First-principles data

formula & space group & theory & result \\
\hline
tetragonal FrCaP & No. 129 & r2SCAN+rVV10 & volume per atom 35.1 Å^3/atom \\
orthorhombic La2NiGe3 & No. 25 & r2SCAN & distance between the nearest nickel and germanium atoms 2.32 angstrom; minimum Ge–Ge interatomic distance 2.53 angstrom; distance between the nearest lanthanum and germanium atoms 3.14 angstrom; distance between the nearest lanthanum and nickel atoms 3.16 angstrom \\